Computed values

Crystal	Space group	Method	Result
orthorhombic SrSnS2	Pmn2_1	r2SCAN+rVV10 shifted to the HSE06 gap	refractive index at 589 nm (along a) 3.58; refractive index at 589 nm (along b) 3.03; refractive index at 589 nm (along c) 3.43
monoclinic Y2NiRhO6	C2/m	r2SCAN+U shifted to the HSE06 gap	refractive index at 589 nm (at 34° from b) 2.28; refractive index at 589 nm (at 61° from c) 2.28; refractive index at 589 nm (at 33° from c) 2.69
tetragonal Ta2RuPdSn2	I-42d	r2SCAN shifted to the HSE06 gap	refractive index at 589 nm (across c) 6.49; refractive index at 589 nm (along c) 6.28
monoclinic Mg2BeBr6	C2/c	r2SCAN+rVV10 shifted to the HSE06 gap	refractive index at 589 nm (at 53° from c) 1.77; refractive index at 589 nm (along b) 1.79; refractive index at 589 nm (at 24° from a) 1.80
triclinic BaIr2F12	P-1	r2SCAN+rVV10 shifted to the HSE06 gap	refractive index at 589 nm (nearly perpendicular to the ab plane) 1.82; refractive index at 589 nm (at 11° from a) 2.45; refractive index at 589 nm (along b) 2.91
trigonal BaLa4Ti4O15	P-3c1	r2SCAN shifted to the HSE06 gap	refractive index at 589 nm (across c) 2.35; refractive index at 589 nm (along c) 2.26
monoclinic Cu2MgV2O8	P2_1/c	r2SCAN shifted to the HSE06 gap	refractive index at 589 nm (at 14° from c) 2.11; refractive index at 589 nm (along b) 2.16; refractive index at 589 nm (at 14° from a) 2.19
orthorhombic Fe2V3O8	Cmc2_1	r2SCAN+U shifted to the HSE06 gap	refractive index at 589 nm (along a) 2.67; refractive index at 589 nm (along b) 3.28; refractive index at 589 nm (along c) 2.46
BaMnUO6	P312	r2SCAN+U shifted to the HSE06 gap	refractive index at 589 nm (across c) 2.22; refractive index at 589 nm (along c) 2.01
monoclinic K3NaPt2O6	C2/m	r2SCAN shifted to the HSE06 gap	refractive index at 589 nm (perpendicular to the ab plane) 2.07; refractive index at 589 nm (along b) 2.36; refractive index at 589 nm (along a) 2.36
trigonal Sr3CoRu2O9	P-3m1	r2SCAN+U shifted to the HSE06 gap	refractive index at 589 nm (across c) 3.61; refractive index at 589 nm (along c) 3.64
triclinic C10H14Cl2MnN2O2	P-1	r2SCAN+rVV10 shifted to the HSE06 gap	refractive index at 589 nm (at 5° from b) 1.59; refractive index at 589 nm (nearly perpendicular to the ab plane) 1.79; refractive index at 589 nm (at 9° from a) 1.81